Simulation summary

Pb4Pt3Pd (P2_1/m, No. 11) | DFT-r2SCAN | heat of formation -0.24 eV per atom
CaCdS2O8 (I-4m2, No. 119) | DFT-r2SCAN | heat of formation -1.93 eV per atom
TiHfMg2O6 (R3, No. 146) | DFT-r2SCAN | heat of formation -3.35 eV per atom
InCs2O2 (Ibam, No. 72) | r2SCAN+rVV10 | heat of formation -1.23 eV per atom
BiBO3 (P2_1/c, No. 14) | DFT-r2SCAN | heat of formation -1.94 eV per atom
Be2RuV (I4/mmm, No. 139) | DFT-r2SCAN | heat of formation -0.20 eV per atom
NaHoGe2Te4 (Pbam) | r2SCAN+rVV10 | heat of formation -0.78 eV per atom
In7GdTeSe19 (P1, No. 1) | r2SCAN+rVV10 | heat of formation -0.55 eV per atom
scheelite-type ScVO4 (I41/a) | DFT-HSE06 | heat of formation -2.96 eV per atom
RbAgZrTe2S (P21/m) | DFT-r2SCAN | heat of formation -1.16 eV per atom
Ti3Sr4GeO12 (P4/m, No. 83) | HSEsol | heat of formation -3.16 eV per atom
CuHg2Ga (I4/mcm) | DFT-r2SCAN | heat of formation 0.07 eV per atom
Dy2CF2 (P-3m1, No. 164) | DFT-r2SCAN | heat of formation -2.73 eV per atom
Ta2Ni2Mg2O9 (Pbcn, No. 60) | r2SCAN+U | heat of formation -2.67 eV per atom
Bi13Lu3O24 (R3, No. 146) | DFT-r2SCAN | heat of formation -1.75 eV per atom
LiZn2O2(OH) (Cmc21) | r2SCAN+D4 | heat of formation -1.60 eV per atom
TiZr2Cr2O12 (C2/c, No. 15) | DFT-r2SCAN | heat of formation -2.67 eV per atom
V6Hf2Co2TlNa5O24 (C2/c, No. 15) | r2SCAN+U | heat of formation -2.46 eV per atom
La3Lu3MoSb2 (P-62m) | DFT-PBEsol | heat of formation -0.57 eV per atom
Ni9Ir2Zn (P-3m1) | DFT-r2SCAN | heat of formation -0.03 eV per atom
Bi2Co2VSc (I-42d, No. 122) | DFT-r2SCAN | heat of formation -0.15 eV per atom
PbSc7In7GeF48 (P1) | r2SCAN0 | heat of formation -3.51 eV per atom
TaLaO4 (C2/c, No. 15) | DFT-HSE06 | heat of formation -3.36 eV per atom
NbPt (Pmmm) | DFT-r2SCAN | heat of formation -0.46 eV per atom